Benchmark for USi (Pnma)

### Formation energy
| source | value | notes |
|---|---|---|
| PBE | -0.218 eV/atom | calculated |
| r2SCAN | -0.368 eV/atom | calculated |
| experiment | -80.3 kJ/mol, or -0.416 eV/atom | formation enthalpy, orthorhombic |

### Density
| source | value | notes |
|---|---|---|
| PBEsol | 12.01 g/cm³ | calculated |
| r2SCAN | 11.75 g/cm³ | calculated |
| PBE | 11.27 g/cm³ | calculated |
| experiment | 10.4 g/cm³ | orthorhombic, theoretical density |